PBE0 gives MgGe4Se5 (C2/m) a calculated band gap of 1.32 eV.
PET-MAD-S 1.6 (machine-learned potential) gives ScAuS₂ (R3̄m) a shear modulus (Hill average) of 17.37 GPa, a Young's modulus (Hill average) of 48.01 GPa, an elastic constant C11 of 83.30 GPa, an elastic constant C12 of 29.54 GPa, an elastic constant C13 of 54.42 GPa and an elastic constant C33 of 267.7 GPa.
r²SCAN predicts that BeCdO₂ (I4̄2d) (remark: without LO-TO splitting) has a top optical phonon of 683 cm-1.
HSE06 gives SnWS₂Te₂ (P6̄m2) a calculated band gap of 0.00 eV.
LAK gives ScAgSe₂ (P2/m) (remark: doubtful: it includes the strain energy of another functional's geometry) an energy of formation of -1.22 eV/atom.
PBEsol gives LiAlSe2O8 (C2/m) a hole mass (harmonic mean over directions) of 2.005 m_e, a shear modulus (Hill average) of 33.38 GPa, a Young's modulus (Hill average) of 78.44 GPa, a Poisson's ratio (Hill average) of 0.175 and a longitudinal speed of sound in a polycrystal of 4.752 km/s.
HSE06 gives Zn3Al (C2/m) (+2% biaxial strain in the (010) plane) (remark: doubtful: the k-mesh, or the interpolation on it, may be too coarse) a volume of 15.7 Å³/atom.
SG4 gives BaAuZn2Sn (I4mm) a volume of 23.3 Å³/atom.